First-principles data

* B_Al at the 180° domain wall parallel to (10$\bar{1}$0) in hexagonal wurtzite AlN, the zigzag inversion boundary IDB*, at -2% biaxial strain across the polar axis, charge 0, one defect per 92 Å² of wall, wall moving held flat: PBEsol on r²SCAN+rVV10 geometries (remark: not checked against measurements) activation energy of the single wall step that crosses the defect, taken in the easier direction 3.238 eV, ΔE‡ of the domain-wall step through the defect, harder direction 3.326 eV, largest overall uphill energy for the domain wall to get past the defect, easier of the two directions 3.777 eV, E$_{a}$ for domain-wall motion past the defect (overall, hard direction) 3.777 eV, pristine-wall migration barrier for the same area of wall 3.561 eV
* a vacancy of O at the 180° domain wall on (010) in polar orthorhombic (Pca21) HfO2, with the tetragonal pattern kept and the polar layers in register, charge +2, defect at (0.25, 0.75, 0.25) of the non-polar parent's cell, 3-fold O site, one defect per 106 Å² of wall, wall moving with oxygen staying in its cation tetrahedron: r²SCAN on r²SCAN+rVV10 geometries (remark: not checked against measurements; a lower form on the path isn't counted; uncorrected for its images' field, which can attract the wall) activation energy of the single wall step that crosses the defect, taken in the easier direction 0.057 eV, ΔE‡ of the domain-wall step through the defect, harder direction 0.059 eV, largest overall uphill energy for the domain wall to get past the defect, easier of the two directions 0.885 eV, E$_{a}$ for domain-wall motion past the defect (overall, hard direction) 0.898 eV
* Hf in place of Zr at the 180° domain wall on (100) in polar orthorhombic (Pca21) Hf0.5Zr0.5O2, with the tetragonal pattern kept and the polar layers in register, cations ordered in planes that alternate along c, charge 0, defect at (0.5, 0, 0.5) of the non-polar parent's cell, one defect per 51 Å² of wall, wall moving with oxygen staying in its cation tetrahedron: LDA on r²SCAN+rVV10 geometries (remark: not checked against measurements; the fixed cell favours places midway through a step; depends on the cell's width) activation energy of the single wall step that crosses the defect, taken in the easier direction 0.312 eV, ΔE‡ of the domain-wall step through the defect, harder direction 0.312 eV, largest overall uphill energy for the domain wall to get past the defect, easier of the two directions 0.312 eV, E$_{a}$ for domain-wall motion past the defect (overall, hard direction) 0.312 eV
* V_O at a (21$\bar{3}$0) 180° domain wall in wurtzite ZnO, an IDB* with a kink every 2½ cells, whose step moves those kinks, charge +2, one defect per 89 Å² of wall: LDA on r²SCAN+rVV10 geometries (remark: not checked against measurements; uncorrected for its images' field, which can attract the wall) activation energy of the single wall step that crosses the defect, taken in the easier direction 0.168 eV, ΔE‡ of the domain-wall step through the defect, harder direction 0.172 eV, largest overall uphill energy for the domain wall to get past the defect, easier of the two directions 0.781 eV, E$_{a}$ for domain-wall motion past the defect (overall, hard direction) 0.853 eV
* Si in place of Al at the 180° domain wall on (21-30) in wurtzite AlN, an IDB* with a kink every 2½ cells, whose step moves those kinks, at +4% biaxial strain across the polar axis, charge +1, one defect per 83 Å² of wall: PBEsol on r²SCAN+rVV10 geometries (remark: not checked against measurements; uncorrected for its images' field, which can attract the wall) activation energy of the single wall step that crosses the defect, taken in the easier direction 1.092 eV, ΔE‡ of the domain-wall step through the defect, harder direction 1.094 eV, largest overall uphill energy for the domain wall to get past the defect, easier of the two directions 1.149 eV, E$_{a}$ for domain-wall motion past the defect (overall, hard direction) 1.195 eV
* In in place of Al at the 180° domain wall on (10-10) in wurtzite AlN, the zigzag inversion boundary IDB*, charge 0, one defect per 185 Å² of wall, wall moving held flat: LDA on r²SCAN+rVV10 geometries (remark: not checked against measurements) activation energy of the single wall step that crosses the defect, taken in the easier direction 5.882 eV, ΔE‡ of the domain-wall step through the defect, harder direction 5.965 eV, largest overall uphill energy for the domain wall to get past the defect, easier of the two directions 6.037 eV, E$_{a}$ for domain-wall motion past the defect (overall, hard direction) 6.043 eV, pristine-wall migration barrier for the same area of wall 5.791 eV
* Na-on-Li substitutional defect at the 180° ferroelectric domain wall parallel to (11$\bar{2}$0) in R3c LiNbO$_{3}$, the Y wall, charge 0, defect at (0.25, 0.25, 0.25) of the non-polar parent's rhombohedral cell, one defect per 82 Å² of wall: r²SCAN on r²SCAN+rVV10 geometries (remark: not checked against measurements) activation energy of the single wall step that crosses the defect, taken in the easier direction 0.148 eV, ΔE‡ of the domain-wall step through the defect, harder direction 0.195 eV, largest overall uphill energy for the domain wall to get past the defect, easier of the two directions 0.241 eV, E$_{a}$ for domain-wall motion past the defect (overall, hard direction) 0.262 eV, pristine-wall migration barrier for the same area of wall 0.214 eV
* Y in place of Hf paired with a vacancy of O at the 180° domain wall on (010) in polar orthorhombic (Pca21) HfO2, with the tetragonal pattern reversed and the polar layers in register, which is locally Pbca, charge +1, defect at (0, 0, 0) and (0.25, -0.25, 0.25) of the non-polar parent's cell, 3-fold O site, one defect per 53 Å² of wall, wall moving with oxygen staying in its cation tetrahedron: r²SCAN+rVV10 (remark: not checked against measurements; a lower path may be missing; uncorrected for its images' field, which can attract the wall) activation energy of the single wall step that crosses the defect, taken in the easier direction 0.506 eV, ΔE‡ of the domain-wall step through the defect, harder direction 0.530 eV, largest overall uphill energy for the domain wall to get past the defect, easier of the two directions 2.193 eV, E$_{a}$ for domain-wall motion past the defect (overall, hard direction) 2.423 eV
* La in place of Ga at the 180° domain wall on (10-10) in wurtzite GaN, the zigzag inversion boundary IDB*, charge 0, one defect per 99 Å² of wall, wall moving held flat: LDA on r²SCAN+rVV10 geometries (remark: not checked against measurements) activation energy of the single wall step that crosses the defect, taken in the easier direction 3.417 eV, ΔE‡ of the domain-wall step through the defect, harder direction 3.743 eV, largest overall uphill energy for the domain wall to get past the defect, easier of the two directions 3.638 eV, E$_{a}$ for domain-wall motion past the defect (overall, hard direction) 3.743 eV, pristine-wall migration barrier for the same area of wall 3.459 eV
* Te in place of Hf at the 180° domain wall on (010) in polar orthorhombic (Pca21) Hf0.5Zr0.5O2, with the tetragonal pattern reversed and the polar layers in register, which is locally Pbca, cations ordered in planes that alternate along c, charge 0, defect at (0, 0, 0) of the non-polar parent's cell, one defect per 53 Å² of wall, wall moving with oxygen crossing the cation plane: LDA on r²SCAN+rVV10 geometries (remark: not checked against measurements) activation energy of the single wall step that crosses the defect, taken in the easier direction 0.708 eV, ΔE‡ of the domain-wall step through the defect, harder direction 0.827 eV, largest overall uphill energy for the domain wall to get past the defect, easier of the two directions 0.889 eV, E$_{a}$ for domain-wall motion past the defect (overall, hard direction) 0.911 eV, pristine-wall migration barrier for the same area of wall 0.766 eV
* vacancy of oxygen at the 180-degree domain wall on (010) in polar orthorhombic (Pca21) ZrO$_{2}$, with the tetragonal pattern kept and the polar layers in register, charge 0, defect at (0.25, 0.75, 0.25) of the non-polar parent's cell, 3-fold O site, one defect per 54 Å² of wall, wall moving with oxygen staying in its cation tetrahedron: PBEsol on r²SCAN+rVV10 geometries (remark: not checked against measurements) activation energy of the single wall step that crosses the defect, taken in the easier direction 0.039 eV, ΔE‡ of the domain-wall step through the defect, harder direction 0.117 eV, largest overall uphill energy for the domain wall to get past the defect, easier of the two directions 0.216 eV, E$_{a}$ for domain-wall motion past the defect (overall, hard direction) 0.216 eV, pristine-wall migration barrier for the same area of wall 0.098 eV
* substitutional F_O at the 180° domain boundary on (100) in tetragonal PbTiO$_{3}$, with a and b clamped to SrTiO3, charge +1, defect at (0, 0.5, 0.5) of the non-polar parent's cell, one defect per 65 Å² of wall, wall moving held flat: PBEsol on r²SCAN+rVV10 geometries (remark: not checked against measurements; uncorrected for its images' field, which can attract the wall) activation energy of the single wall step that crosses the defect, taken in the easier direction 0.300 eV, ΔE‡ of the domain-wall step through the defect, harder direction 0.356 eV, largest overall uphill energy for the domain wall to get past the defect, easier of the two directions 0.395 eV, E$_{a}$ for domain-wall motion past the defect (overall, hard direction) 0.395 eV
* hydrogen ion (proton) bound to O at the 180° ferroelectric domain wall on (010) in polar orthorhombic (Pca2₁) HfO$_{2}$, with the tetragonal pattern reversed and the polar layers in register, which is locally Pbca, charge +1, defect at (0.25, 0.75, 0.25) of the non-polar parent's cell, 3-fold O site, one defect per 53 Å² of wall, wall moving with oxygen staying in its cation tetrahedron: r²SCAN+rVV10 (remark: not checked against measurements; a lower path may be missing; uncorrected for its images' field, which can attract the wall) activation energy of the single wall step that crosses the defect, taken in the easier direction 2.595 eV, ΔE‡ of the domain-wall step through the defect, harder direction 2.634 eV, largest overall uphill energy for the domain wall to get past the defect, easier of the two directions 2.622 eV, E$_{a}$ for domain-wall motion past the defect (overall, hard direction) 2.634 eV
* 180° domain wall on (010) in ferroelectric orthorhombic Pca2_1 ZrO$_{2}$ with Al substituted for Zr at the wall, with the tetragonal pattern kept and the polar layers in register, charge -1, defect at (0, 0, 0) of the non-polar parent's cell, one defect per 54 Å² of wall, wall moving with oxygen staying in its cation tetrahedron: r²SCAN on r²SCAN+rVV10 geometries (remark: not checked against measurements; the wall slides freely from some places; uncorrected for its images' field, which can attract the wall) activation energy of the single wall step that crosses the defect, taken in the easier direction 0.115 eV, ΔE‡ of the domain-wall step through the defect, harder direction 0.252 eV, largest overall uphill energy for the domain wall to get past the defect, easier of the two directions 0.489 eV, E$_{a}$ for domain-wall motion past the defect (overall, hard direction) 0.490 eV
* vacancy of Pb paired with a vacancy of O at the 180° domain wall on (100) in tetragonal PbTiO3, with a and b clamped to SrTiO3, charge 0, defect at (0, 0, 0) and (-0.5, -0.5, 0) of the non-polar parent's cell, one defect per 65 Å² of wall, wall moving held flat: PBEsol on r²SCAN+rVV10 geometries (remark: not checked against measurements; the defect partly reverses its neighbours) activation energy of the single wall step that crosses the defect, taken in the easier direction 0.101 eV, ΔE‡ of the domain-wall step through the defect, harder direction 0.199 eV, largest overall uphill energy for the domain wall to get past the defect, easier of the two directions 0.711 eV, E$_{a}$ for domain-wall motion past the defect (overall, hard direction) 0.711 eV
* 180° domain wall on (010) in ferroelectric orthorhombic Pca2_1 ZrO$_{2}$ with Hf substituted for Zr at the wall, with the tetragonal pattern reversed and the polar layers in register, which is locally Pbca, charge 0, defect at (0, 0, 0) of the non-polar parent's cell, one defect per 54 Å² of wall, wall moving with oxygen crossing the cation plane: LDA on r²SCAN+rVV10 geometries (remark: not checked against measurements) activation energy of the single wall step that crosses the defect, taken in the easier direction 0.732 eV, ΔE‡ of the domain-wall step through the defect, harder direction 0.739 eV, largest overall uphill energy for the domain wall to get past the defect, easier of the two directions 0.734 eV, E$_{a}$ for domain-wall motion past the defect (overall, hard direction) 0.739 eV, pristine-wall migration barrier for the same area of wall 0.690 eV
* a vacancy of N at the 180° domain wall on (10-10) in wurtzite GaN, the zigzag inversion boundary IDB*, charge +1, one defect per 99 Å² of wall, wall moving held flat: r²SCAN on r²SCAN+rVV10 geometries (remark: not checked against measurements; uncorrected for its images' field, which can attract the wall) activation energy of the single wall step that crosses the defect, taken in the easier direction 2.928 eV, ΔE‡ of the domain-wall step through the defect, harder direction 3.137 eV, largest overall uphill energy for the domain wall to get past the defect, easier of the two directions 3.673 eV, E$_{a}$ for domain-wall motion past the defect (overall, hard direction) 3.685 eV
* Fe in place of Ti paired with a vacancy of O at the 180° domain wall on (100) in tetragonal PbTiO3, with a and b clamped to SrTiO3, charge +1, defect at (0.5, 0.5, 0.5) and (0.5, 0.5, 0) of the non-polar parent's cell, one defect per 65 Å² of wall, wall moving held flat: r²SCAN+rVV10 (remark: not checked against measurements; the defect partly reverses its neighbours; uncorrected for its images' field, which can attract the wall) activation energy of the single wall step that crosses the defect, taken in the easier direction 0.188 eV, ΔE‡ of the domain-wall step through the defect, harder direction 0.190 eV, largest overall uphill energy for the domain wall to get past the defect, easier of the two directions 0.493 eV, E$_{a}$ for domain-wall motion past the defect (overall, hard direction) 0.605 eV
* Sc in place of Al paired with a vacancy of N at the 180° domain wall on (10-10) in wurtzite AlN, the zigzag inversion boundary IDB*, charge +1, defect at (0.333, 0.667, 0) and (0.333, 0.667, 0.5) of the non-polar parent's cell, one defect per 93 Å² of wall, wall moving held flat: r²SCAN+rVV10 (remark: not checked against measurements; uncorrected for its images' field, which can attract the wall) activation energy of the single wall step that crosses the defect, taken in the easier direction 2.782 eV, ΔE‡ of the domain-wall step through the defect, harder direction 3.309 eV, largest overall uphill energy for the domain wall to get past the defect, easier of the two directions 3.323 eV, E$_{a}$ for domain-wall motion past the defect (overall, hard direction) 3.599 eV
* Yb_Ga at the 180° domain wall parallel to (10$\bar{1}$0) in hexagonal wurtzite GaN, the zigzag inversion boundary IDB*, charge 0, one defect per 99 Å² of wall, wall moving held flat: PBEsol on r²SCAN+rVV10 geometries (remark: not checked against measurements) activation energy of the single wall step that crosses the defect, taken in the easier direction 3.203 eV, ΔE‡ of the domain-wall step through the defect, harder direction 3.365 eV, largest overall uphill energy for the domain wall to get past the defect, easier of the two directions 3.411 eV, E$_{a}$ for domain-wall motion past the defect (overall, hard direction) 3.429 eV, pristine-wall migration barrier for the same area of wall 3.305 eV
* 180° domain wall on (010) in ferroelectric orthorhombic Pca2_1 Hf$_{0.5}$Zr$_{0.5}$O$_{2}$ with Y substituted for Hf at the wall, with the tetragonal pattern reversed and the polar layers in register, which is locally Pbca, cations ordered in planes that alternate along c, at +1% biaxial strain across the polar axis, charge -1, defect at (0, 0, 0) of the non-polar parent's cell, one defect per 53 Å² of wall, wall moving with oxygen crossing the cation plane: LDA on r²SCAN+rVV10 geometries (remark: not checked against measurements; uncorrected for its images' field, which can attract the wall) activation energy of the single wall step that crosses the defect, taken in the easier direction 0.836 eV, ΔE‡ of the domain-wall step through the defect, harder direction 0.870 eV, largest overall uphill energy for the domain wall to get past the defect, easier of the two directions 0.836 eV, E$_{a}$ for domain-wall motion past the defect (overall, hard direction) 0.876 eV
* AlN (wurtzite, V_Al + O_N pair at the 180° DW, wall plane (10$\bar{1}$0)), the zigzag inversion boundary IDB*, charge -2, defect at (0.333, 0.667, 0) and (0.333, 0.667, -0.5) of the non-polar parent's cell, one defect per 93 Å² of wall, wall moving held flat: HSE06 on r²SCAN+rVV10 geometries (remark: not checked against measurements; the defect partly reverses its neighbours; uncorrected for its images' field, which can attract the wall) activation energy of the single wall step that crosses the defect, taken in the easier direction 1.781 eV, ΔE‡ of the domain-wall step through the defect, harder direction 2.242 eV, largest overall uphill energy for the domain wall to get past the defect, easier of the two directions 3.387 eV, E$_{a}$ for domain-wall motion past the defect (overall, hard direction) 4.230 eV
* H_N at the 180° domain wall parallel to (10$\bar{1}$0) in hexagonal wurtzite AlN, the zigzag inversion boundary IDB*, charge +2, one defect per 93 Å² of wall, wall moving held flat: r²SCAN on r²SCAN+rVV10 geometries (remark: not checked against measurements; uncorrected for its images' field, which can attract the wall) activation energy of the single wall step that crosses the defect, taken in the easier direction 2.528 eV, ΔE‡ of the domain-wall step through the defect, harder direction 3.314 eV, largest overall uphill energy for the domain wall to get past the defect, easier of the two directions 3.669 eV, E$_{a}$ for domain-wall motion past the defect (overall, hard direction) 3.743 eV
* Mo-on-Nb substitutional defect at the 180° ferroelectric domain wall parallel to (11$\bar{2}$0) in R3c LiNbO$_{3}$, the Y wall, charge +1, defect at (0, 0, 0) of the non-polar parent's rhombohedral cell, one defect per 82 Å² of wall: r²SCAN on r²SCAN+rVV10 geometries (remark: not checked against measurements; uncorrected for its images' field, which can attract the wall) activation energy of the single wall step that crosses the defect, taken in the easier direction 0.249 eV, ΔE‡ of the domain-wall step through the defect, harder direction 0.250 eV, largest overall uphill energy for the domain wall to get past the defect, easier of the two directions 0.269 eV, E$_{a}$ for domain-wall motion past the defect (overall, hard direction) 0.270 eV